Simulation summary

Q: What does collision-limit rate theory on ωB97M-V//ωB97X-D3(BJ) give for the homogeneous gas-phase protolytic reaction between YCl3 and CH3OH producing Y(CH3O)Cl2 and HCl (remark: this method missed its lab check on rates; no saddle was found, and the real rate may be far lower; the pair may be trapped as a complex)?
A: The log10 P_rxn per collision (upper limit, 100 °C, high-P limit) is -4.1, the log10 P_rxn per collision (upper limit, 200 °C, high-P limit) is -3.3, the log10 P_rxn per collision (upper limit, 300 °C, high-P limit) is -2.8 and the log10 P_rxn per collision (upper limit, 400 °C, high-P limit) is -2.4.

Q: What does collision-limit rate theory on ωB97M-V//ωB97X-D3(BJ) give for the homogeneous gas-phase protolytic reaction between In(NH2)F2 and NH3 producing In(NH2)2F and HF (remark: this method missed its lab check on rates; no saddle was found, and the real rate may be far lower; the pair may be trapped as a complex)?
A: The log10 P_rxn per collision (upper limit, 100 °C, high-P limit) is -6.2, the log10 P_rxn per collision (upper limit, 200 °C, high-P limit) is -4.9, the log10 P_rxn per collision (upper limit, 300 °C, high-P limit) is -4.0 and the log10 P_rxn per collision (upper limit, 400 °C, high-P limit) is -3.4.